Calculated properties

We ran r2SCAN meta-GGA on Na2LiIrO4 [P2/m] and found that its single-axis rms displacement u_rms (Na, 0 K) is 0.060 Å, its single-axis rms displacement u_rms (Li, 0 K) is 0.090 Å, its single-axis rms displacement u_rms (Ir, 0 K) is 0.026 Å and its single-axis rms displacement u_rms (O, 0 K) is 0.053 Å.
When LaInTeO6 [P-31c] is calculated with r2SCAN meta-GGA, the single-axis rms displacement u_rms (La, 0 K) is 0.035 Å, the single-axis rms displacement u_rms (In, 0 K) is 0.034 Å, the single-axis rms displacement u_rms (Te, 0 K) is 0.029 Å and the single-axis rms displacement u_rms (O, 0 K) is 0.057 Å.
We ran r2SCAN+rVV10 on Bi2Ge2Te5 [R3m] and found that its single-axis rms displacement u_rms (Bi, 0 K) is 0.038 Å, its single-axis rms displacement u_rms (Ge, 0 K) is 0.049 Å and its single-axis rms displacement u_rms (Te, 0 K) is 0.041 Å.
We ran r2SCAN+rVV10 on Ba2SrI6 [P-62m] and found that its single-axis rms displacement u_rms (Ba, 0 K) is 0.045 Å, its single-axis rms displacement u_rms (Sr, 0 K) is 0.052 Å and its single-axis rms displacement u_rms (I, 0 K) is 0.047 Å.
When Na6Mg2(CO3)4(SO4) [Fd-3] is calculated with r2SCAN meta-GGA, the single-axis rms displacement u_rms (Na, 0 K) is 0.068 Å, the single-axis rms displacement u_rms (Mg, 0 K) is 0.052 Å, the single-axis rms displacement u_rms (C, 0 K) is 0.051 Å, the single-axis rms displacement u_rms (S, 0 K) is 0.047 Å and the single-axis rms displacement u_rms (O, 0 K) is 0.063 Å.
We ran r2SCAN+rVV10 on vanadia [Pnma] and found that its single-axis rms displacement u_rms (V, 0 K) is 0.041 Å and its single-axis rms displacement u_rms (O, 0 K) is 0.063 Å.
When barium orthotitanate [P21/c] is calculated with r2SCAN meta-GGA, the single-axis rms displacement u_rms (Ba, 0 K) is 0.039 Å, the single-axis rms displacement u_rms (Ti, 0 K) is 0.040 Å and the single-axis rms displacement u_rms (O, 0 K) is 0.068 Å.
When zinc fluoroborate [C2/c] is calculated with r2SCAN+rVV10, the single-axis rms displacement u_rms (Zn, 0 K) is 0.054 Å, the single-axis rms displacement u_rms (B, 0 K) is 0.062 Å and the single-axis rms displacement u_rms (F, 0 K) is 0.071 Å.
We ran r2SCAN+rVV10 on Zn2SnTe4 [P-42m] and found that its single-axis rms displacement u_rms (Zn, 0 K) is 0.051 Å, its single-axis rms displacement u_rms (Sn, 0 K) is 0.040 Å and its single-axis rms displacement u_rms (Te, 0 K) is 0.042 Å.
We ran r2SCAN meta-GGA on Ca4PdO6 [R-3c] and found that its single-axis rms displacement u_rms (Ca, 0 K) is 0.047 Å, its single-axis rms displacement u_rms (Pd, 0 K) is 0.029 Å and its single-axis rms displacement u_rms (O, 0 K) is 0.058 Å.
We ran r2SCAN meta-GGA on Mg(HSeO3)2 [P21/c] and found that its single-axis rms displacement u_rms (Mg, 0 K) is 0.053 Å, its single-axis rms displacement u_rms (H, 0 K) is 0.125 Å, its single-axis rms displacement u_rms (Se, 0 K) is 0.042 Å and its single-axis rms displacement u_rms (O, 0 K) is 0.065 Å.
We ran r2SCAN+rVV10 on Li3(TeO3)(OH) [P21/m] and found that its single-axis rms displacement u_rms (Li, 0 K) is 0.082 Å, its single-axis rms displacement u_rms (H, 0 K) is 0.152 Å, its single-axis rms displacement u_rms (Te, 0 K) is 0.037 Å and its single-axis rms displacement u_rms (O, 0 K) is 0.064 Å.